r2SCAN run on Ru impurity at the bcc-Mo Σ13(431)[1̄11] STGB, solute replacing Mo at 3.5 Å from the GB plane, coverage of 1 atom per 1.01 nm² (remark: this method missed its lab check) finished: impurity segregation energy with respect to the substitutional position in bulk Mo (negative = attractive) = -0.13 eV